Formula; Symmetry; Functional; Remark; Total-energy difference E − E(ordered Cm) [meV atom⁻¹]
Ag2CdGeS3Te; Pm; vdW-DF2; doubtful: it includes the strain energy of another functional's geometry; -1.704